DFT results

formula & symmetry & case & theory & result & measured \\
\hline
Cr2Rh3 & I4/mmm & +4.5% shear strain between [110] and [001] & TPSS & density of states N(E) averaged over approximately E$_F$ ± 0.2 eV 0.987 states/eV per atom & - \\
87R-silicon carbide & R3m & -2.4% equibiaxial strain in (11$\bar{2}$0) & HSE & lattice parameter a 3.026 Å; c-axis length 213.4 Å; ρ$_{calc}$ 3.368 g/cc; ⟨d$_{NN}$⟩ 1.850 Å; shortest C–neighbor distance in the first coordination shell 1.849 Å; maximum distance from C to its first-shell neighbors 1.869 Å & unstrained SiC (87R, R3m): a = 3.079, c = 219.1 Å; unstrained SiC (moissanite (hexagonal), P63mc): density 3.2 g/cm³ \\